formula, symmetry, case, theory, remark, result
Nb4N3, I4/mmm, interstitial Si, r²SCAN, -, net Bader charge of silicon -0.80 e; Si magnetic moment 0 μ_B; Ω_rel 13.3 Å³; nearest Si–Nb separation 2.34 angstrom
"TiSi2(001) (Strukturbericht C54, clean surface)", -, "surface Si atom (bonded to 4 Ti and 3 Si, and to Sn of the adsorbate; level with the adsorbate-free surface's top heavy atom) beside intact adsorbed Sn(NMe2)4, coverage 0.64 per nm²", r2SCAN on r2SCAN+rVV10 geometries, "the thin slab distorts; the surface is metastable, as it has a lower form; partly dissociated, with a bond stretched by over 18%; at best metastable, as a reacted form is lower", initial-state Bader charge of Si (no core hole) -0.61 e; atoms-in-molecules (AIM) charge on Si with the core vacancy present and its charge counted -1.09 e
bare AlN(10-10), -, "Si atom (in C6H16NSi; bonded to 2 H and N, and to N of the surface) of reacted SiH3(NiPr2) (split into C6H16NSi (on Al and N) and H (on Al)), coverage 1.08 per nm²", r2SCAN on r2SCAN+rVV10 geometries, other products may be lower, initial-state Bader charge of Si (no core hole) 2.81 e; atoms-in-molecules (AIM) charge on Si with the core vacancy present and its charge counted 2.28 e; increase in the adsorbate's Bader electron population with the core hole (an overestimate of the charge transfer) 0.44
bare β-Si3N4 (10-10) surface, -, "surface Si atom (bonded to 3 N and H; 0.3 Å above the adsorbate-free surface's top heavy atom) beside intact adsorbed ZnEt2, coverage 0.76 per nm²", r2SCAN on r2SCAN+rVV10 geometries, "at best metastable, as a reacted form is lower", initial-state Bader charge of Si (no core hole) 2.94 e; atoms-in-molecules (AIM) charge on Si with the core vacancy present and its charge counted 2.59 e
AuAl2, Fm-3m, Si_Al center, r²SCAN, -, net Bader charge of silicon 0.47 e; Si magnetic moment 0 μ_B; Ω_rel -2.6 Å³; nearest Si–Au separation 2.56 angstrom; nearest Si–Al separation 3.03 angstrom
F-terminated Si(111) (one F per top-layer Si atom), -, "surface Si atom (bonded to 3 Si, and to Cl of the adsorbate; 1.6 Å below the adsorbate-free surface's top heavy atom) beside reacted BCl3 (split into BCl2F (with F from the slab, with no bond to the surface) and Cl (on Si)), coverage 0.87 per nm²", r2SCAN on r2SCAN+rVV10 geometries, an idealized termination; other products may be lower, initial-state Bader charge of Si (no core hole) 0.81 e; atoms-in-molecules (AIM) charge on Si with the core vacancy present and its charge counted -0.58 e
"HfO2(-111) (monoclinic, fluorinated, F coverage 18.3 nm⁻²)", -, "Si atom (bonded to 3 H and Si; 1.5 Å above the adsorbate-free surface's top heavy atom) of intact adsorbed Si2H6, coverage 0.76 per nm²", r2SCAN on r2SCAN+rVV10 geometries, "the surface is metastable, as it has a lower form", initial-state Bader charge of Si (no core hole) 1.67 e; atoms-in-molecules (AIM) charge on Si with the core vacancy present and its charge counted 0.91 e; increase in the adsorbate's Bader electron population with the core hole (an overestimate of the charge transfer) 0.10
"bare θ-TaN(0001), ending in Ta", -, "Si atom (in C4H12NSi; bonded to N and 2 C, and to 2 Ta of the surface) of reacted SiMe2(NMe2)2 (split into C4H12NSi (on Ta) and C2H6N (on Ta)), coverage 1.12 per nm²", r2SCAN on r2SCAN+rVV10 geometries, "the surface is metastable, as it has a lower form; other products may be lower", initial-state Bader charge of Si (no core hole) 1.52 e; atoms-in-molecules (AIM) charge on Si with the core vacancy present and its charge counted 0.87 e; increase in the adsorbate's Bader electron population with the core hole (an overestimate of the charge transfer) 0.92